Simulation summary

At the r2SCAN+rVV10 level, the 5-cation-layer CeO2(111) slab (fluorite, Fm-3m) in vacuum (3 O replaced by 2 F apiece on each surface per 51 Å² cell) (remark: not checked against measurements) shows a mean bond length of F bound to 2 cations (at the surface) of 2.35 Å, a mean Bader charge of F bound to 2 cations (at the surface) of -0.71 e, a mean bond length of F bound to 3 cations (at the surface) of 2.41 Å, a mean Bader charge of F bound to 3 cations (at the surface) of -0.75 e, a mean bond length of O bound to 3 cations (at the surface) of 2.26 Å and a mean Bader charge of O bound to 3 cations (at the surface) of -1.10 e.
At the r2SCAN+rVV10 level, a free-standing ZrO2 slab (parent phase: polar orthorhombic Pca21, orientation: (011), cation layers: 8) (polar c axis, 3 O replaced with F (2 F per O) on each face of a 38 Å² surface cell) (remark: not checked against measurements) shows a mean bond length of F bound to 2 cations (inside the film) of 2.17 Å and a mean Bader charge of F bound to 2 cations (inside the film) of -0.80 e.
At the r2SCAN+rVV10 level, a P-3m1 hexagonal La2O3 (11-20) film, free-standing, 8 cation layers (indexing cell 3.9 Å × 3.9 Å × 6.1 Å, HF uptake of 2 per 41 Å² per side) (remark: not checked against measurements) shows a mean bond length of F bound to 2 cations (at the surface) of 2.44 Å, a mean Bader charge of F bound to 2 cations (at the surface) of -0.83 e, a mean bond length of F bound to 3 cations (at the surface) of 2.46 Å, a mean Bader charge of F bound to 3 cations (at the surface) of -0.81 e, a mean bond length of O bound to 4 cations (at the surface) of 2.49 Å and a mean Bader charge of O bound to 4 cations (at the surface) of -1.39 e.